Simulation summary

Within rev-vdW-DF2, MoBr4* on Mo3Si(110) (Si-terminated) with 7.4 Cl per nm² pre-adsorbed (surface cell area 1.35 nm²) (remark: this method missed its lab check on clean surfaces; the layer rearranges into a higher form than its reference, and a lower one may exist; it may split as it lands; it binds differently on the clean surface) is found to have a coverage-induced change in adsorption energy from the clean surface (positive if weaker) of 2.69 eV.
Al(CH3)3 adsorbed on Al-terminated RuAl(100) precovered with 2.5 (EtCp) per nm² (1.61 nm² cell) was studied in r2SCAN+rVV10//rev-vdW-DF2 (remark: the same calculation in rev-vdW-DF2 missed its lab check on clean surfaces; the clean surface's cell may differ in width; it binds differently on the clean surface), where its coverage-induced change in adsorption energy from the clean surface (positive if weaker) equals 0.92 eV.
CH3 on the Ru(0001) surface at a cod precoverage of 1.3 molecules nm⁻² (1.59 nm² cell, cod: 1,5-cyclooctadiene) was studied in RPBE//rev-vdW-DF2 (remark: the same calculation in rev-vdW-DF2 missed its lab check on clean surfaces; the clean surface's cell may differ in width), where its coverage-induced change in adsorption energy from the clean surface (positive if weaker) equals 0.26 eV.
SiH2CH3 adsorbed on the Ni/Si-terminated (111) surface of NiSi precovered with 1.9 Me-amd per nm² (1.54 nm² cell, Me-amd: N,N'-dimethylacetamidinate) was studied in optB88-vdW//rev-vdW-DF2 (remark: the same calculation in rev-vdW-DF2 missed its lab check on clean surfaces; the layer rearranges into a higher form than its reference, and a lower one may exist; the search may have missed a lower arrangement of the layer; the clean surface's cell may differ in width), where its coverage-induced change in adsorption energy from the clean surface (positive if weaker) equals 0.14 eV.
Within r2SCAN+rVV10//rev-vdW-DF2, MoCp2Cl2 adsorbed on Mo(110) precovered with 11.4 Si per nm² (1.75 nm² cell) (remark: the same calculation in rev-vdW-DF2 missed its lab check on clean surfaces; the surface itself rearranges; an adsorbed state may be short-lived; it may split as it lands; the clean surface was searched harder than the layer; it binds differently on the clean surface) is found to have a coverage-induced change in adsorption energy from the clean surface (positive if weaker) of 2.13 eV.
AlCl3* on Al3Ta(110) (Al-terminated) with 15.1 F per nm² pre-adsorbed (surface cell area 1.4 nm²) was studied in r2SCAN+rVV10//rev-vdW-DF2 (remark: the same calculation in rev-vdW-DF2 missed its lab check on clean surfaces; the surface itself rearranges; the layer rearranges into a lower form than its reference; it may split as it lands; the search may have missed a lower arrangement of the layer; may include a further rebuilding of the surface; it binds differently on the clean surface), where its coverage-induced change in adsorption energy from the clean surface (positive if weaker) equals 0.83 eV.
Al(CH3CH(CH2)CH3)3 adsorbed on Al/Ni-terminated NiAl(110) precovered with 1.2 iPr-dad per nm² (1.64 nm² cell, iPr-dad: 1,4-diisopropyl-1,4-diazabutadiene) was studied in optB88-vdW//rev-vdW-DF2 (remark: the same calculation in rev-vdW-DF2 missed its lab check on clean surfaces; an adsorbed state may be short-lived; it binds differently on the clean surface), where its coverage-induced change in adsorption energy from the clean surface (positive if weaker) equals 0.13 eV.
Within optB88-vdW//rev-vdW-DF2, Al(CH3)2 on Al/Sc-terminated Al3Sc(111) with preadsorbed acac (2.5 nm⁻²) (2.03 nm² cell, acac: acetylacetonate) (remark: the same calculation in rev-vdW-DF2 missed its lab check on clean surfaces; the clean surface's cell may differ in width; it binds differently on the clean surface) is found to have a coverage-induced change in adsorption energy from the clean surface (positive if weaker) of -0.40 eV.
SiH3SiH2SiH2 adsorbed on Co/Si-terminated CoSi(100) precovered with 1.9 (Cp) per nm² (1.56 nm² cell) was studied in optB88-vdW//rev-vdW-DF2 (remark: the same calculation in rev-vdW-DF2 missed its lab check on clean surfaces; an adsorbate has partly split; an adsorbed state may be short-lived; the clean surface was searched harder than the layer; the clean surface's cell may differ in width), where its coverage-induced change in adsorption energy from the clean surface (positive if weaker) equals 0.26 eV.
HCOO(ads) on Ir(211) with an initial EtCp coverage of 1.6 per nm² (surface cell area 1.82 nm²) was studied in RPBE//rev-vdW-DF2 (remark: the same calculation in rev-vdW-DF2 missed its lab check on clean surfaces; the clean surface's cell may differ in width), where its coverage-induced change in adsorption energy from the clean surface (positive if weaker) equals 0.10 eV.
Within RPBE//rev-vdW-DF2, adsorbed SiH3CH3 on the Ni-terminated δ-phase Ni2Si(100) slab (lattice parameters b < a < c) with a preadsorbed CO coverage of 5.7 nm⁻² (surface cell area 1.05 nm²) (remark: the same calculation in rev-vdW-DF2 missed its lab check on clean surfaces; the layer rearranges into a higher form than its reference, and a lower one may exist; it may split as it lands) is found to have a coverage-induced change in adsorption energy from the clean surface (positive if weaker) of 0.58 eV.
CH3CH2O adsorbed on Rh(111) precovered with 1.9 (MeCp) per nm² (1.57 nm² cell) was studied in rev-vdW-DF2 (remark: this method missed its lab check on clean surfaces; the clean surface's cell may differ in width), where its coverage-induced change in adsorption energy from the clean surface (positive if weaker) equals 0.17 eV.
Within optB88-vdW//rev-vdW-DF2, Ti(CH3)Cl3* on Al-terminated Al3Ti(110) precovered with 17.1 Al*/nm² (surface cell area 1.4 nm²) (remark: the same calculation in rev-vdW-DF2 missed its lab check on clean surfaces; the clean surface was searched harder than the layer; it binds differently on the clean surface) is found to have a coverage-induced change in adsorption energy from the clean surface (positive if weaker) of 1.66 eV.
Within rev-vdW-DF2, SiH3CH3 on the Si-terminated CoSi2(111) surface with a precoverage of 4.0 Cp per nm² (surface cell area 1.49 nm²) (remark: this method missed its lab check on clean surfaces; the layer has a lower arrangement that the search missed; the clean surface's cell may differ in width) is found to have a coverage-induced change in adsorption energy from the clean surface (positive if weaker) of -0.07 eV.
AlH3(N(CH3)3) adsorbed on Al/Rh-terminated RhAl(110) precovered with 5.9 Cl per nm² (1.01 nm² cell) was studied in RPBE//rev-vdW-DF2 (remark: the same calculation in rev-vdW-DF2 missed its lab check on clean surfaces; the layer rearranges into a higher form than its reference, and a lower one may exist; it may split as it lands), where its coverage-induced change in adsorption energy from the clean surface (positive if weaker) equals 0.64 eV.